Simulation summary

DFT (r2SCAN) predicts that an In atom (bonded to 5 O; 3.25 Å from the defect) at an O vacancy holding one H (charge +1; as H on metal; the missing O was bonded to 3 In; nearest metals In at 2.0 Å, In at 2.5 Å, In at 3.2 Å, In at 3.3 Å and Ga at 3.5 Å) in amorphous multicomponent oxide with In, Ga and Zn cations in a mole ratio of 3:2:1 (remark: such values missed their lab check, which had only other elements; a learned potential made the glass) has a C_Q(¹¹⁵In) of 364 MHz and a quadrupolar asymmetry parameter η_Q of 0.06.

PBEsol ΔSCF on r²SCAN+rVV10 geometries predicts that an N atom (in C2H6N; bonded to 2 C, and to 2 Mo of the surface) of reacted Ta(NMe2)5 (split into C8H24N4Ta (on Mo) and C2H6N (on Mo)) on bare Mo(110) surface (coverage 0.89 per nm²) (remark: not checked against measurements; other products may be lower) has a core-level N 1s binding-energy shift (relative to N bonded to 2 C and Ta in gaseous Ta(NMe2)5, a mean over 5 such atoms, after adding the adsorbate-free surface's work function) of 0.37 eV.

optB88-vdW//rev-vdW-DF2 predicts that the O-transfer step from adsorbed CHCHO to the Ir(100) surface, CHCHO* → C2H2* + O* (remark: the same calculation in rev-vdW-DF2 missed its lab check) has a forward activation barrier from the adsorbed reactant of 0.92 eV.

ωB97M-V/SMD//B3LYP-D4 predicts that the third transition state in the aqueous cleavage of the Si-O bond of Si(OH)3-OSn(OH)3 (a cluster model of a silicate of Sn) by water (3 further explicit waters, in pure water, associative path; at this point: Si-O breaks) has a Wiberg bond index of the Si–O bond to the leaving group of 0.23, a central Si atomic charge (IAO) of 1.90 e and a leaving-oxygen IAO charge of -0.87 e.

DFT (r2SCAN) predicts that diffusion of the pair of substitutional Mo and a vacancy on Ni sites along the Σ3 (112)[1-10] symmetric tilt grain boundary in CsCl-type NiAl (remark: not checked against measurements) has a defect segregation energy with respect to bulk NiAl (negative = bound) of -0.35 eV.

PBEsol on r²SCAN geometries predicts that diffusion of N-site Fe via N vacancies in TiTaN2 (I4_1/amd, #141) (an ordered alloy) (remark: not checked against measurements; activation energies built on it missed their lab check) has an E_m along [010] of 2.14 eV, an upper bound on the migration barrier for three-dimensional diffusion of 2.22 eV and a highest transition-state energy among the impurity hops, referenced to the ground-state impurity–vacancy complex of 0.93 eV.

ωB97X-D3(BJ) predicts that gaseous Sc(SMe)3 (name: tris(methanethiolato)scandium) has a zero-point vibrational energy of 3.203 eV.

DFT (PBEsol) gives perovskite SrHfO3:C (1 C_Hf per 8 f.u.) (stress-free, space group P1, pseudocubic axes a ≤ b ≤ c, single domain at 0 K and fixed strain) (remark: not checked against measurements) an effective k value along c over ±1 MV/cm of 26.4, an induced dipole moment per unit volume at 1 MV/cm along +c or −c, whichever is dielectrically stiffer of 2.20 μC cm⁻², an energy-storage density W at E = 1 MV/cm (E ∥ c, stiffer polarity) of 1.09 J/cm³, a dielectric polarization induced by a c-axis bias of 1 MV/cm of the softer polarity of 2.29 μC cm⁻² and a c-axis energy storage density (ESD) at 1 MV/cm for the softer polarity of 1.15 J/cm³.

DFT (r2SCAN) gives S on Ge's site next to a vacancy of Ge in diamond-cubic Ge (Fd-3m) (at the measured lattice, charge 0) (remark: such values missed their lab check; the ground state's spin is unsure; one k-point can split like atoms by about 0.3 eV) an initial-state Ge 2p core-level binding energy shift relative to pristine bulk, averaged over 2 atoms at 4.1 Å from the defect center (highest value among 3 inequivalent site types at that distance) of 0.10 eV, an initial-state shift in Ge 2p core-electron binding energy (ΔCEBE) from its perfect-crystal value, for a single atom 4.2 Å from the defect center of -0.14 eV, an initial-state shift in Ge 2p core-electron binding energy (ΔCEBE) from its perfect-crystal value, for a single atom 5.0 Å from the defect center of -0.34 eV and an initial-state shift in Ge 2p core-electron binding energy (ΔCEBE) from its perfect-crystal value, for a single atom 5.9 Å from the defect center of -0.21 eV.

LDA + Landauer transport gives Mn at the Σ9 (114)[1-10] symmetric tilt grain boundary in fcc Rh (substituting for Rh, 3.26 solute atoms per nm²) (remark: the same calculation in r2SCAN missed its lab check on pure metals' clean boundaries; what a magnetic solute adds depends strongly on the functional; may not be converged) a Δγ_GB (specific resistance change from the clean GB) of 0.129 fΩ m², a RA of 0.547 fΩ m², a mean probability of electron backscattering at the interface of 56.3 % and a Landauer–Büttiker conductance per unit area of 1.030 ×10¹⁵ S/m².

LAK predicts that Cl on O's site in a stack of amorphous HfO2 between TiN(001) electrodes (8.5 Å from the electrode's outer plane at interface 1, in the amorphous HfO2, at a site bonded to 3 Hf, 8.6×10¹³ per cm²) (remark: one site in one model) has a defect charge state with E_F aligned to the electrode Fermi level of 1 e, a defect-to-electrode electron transfer (Bader charge analysis) of 0.47 and a QTAIM atomic charge of Cl of -0.74 e.

hybrid DFT (HSE06) predicts that the complex formed by substitutional Sb on the Ge site and an O vacancy in tetragonal GeO2 (in its lowest form at each charge) (remark: the pair may not be bound; not checked against measurements) has a change in defect formation energy at -1.5% volumetric strain under hydrostatic deformation, charge state +3, Fermi level at the VBM of 247 meV, a change in defect formation energy at +1.5% volumetric strain under hydrostatic deformation, charge state +3, Fermi level at the VBM of -258 meV, an E_form(ε_biax = -2%) − E_form(ε_biax = 0), (001) plane, q = +3, E_F = E_V of 264 meV, an E_form(ε_biax = +2%) − E_form(ε_biax = 0), (001) plane, q = +3, E_F = E_V of -397 meV, a strain-induced shift in formation energy for charge state q = +3 with E_F at the valence band maximum, uniaxial stress along [100], ε = -1% of 21 meV and a strain-induced shift in formation energy for charge state q = +3 with E_F at the valence band maximum, uniaxial stress along [100], ε = +1% of -69 meV.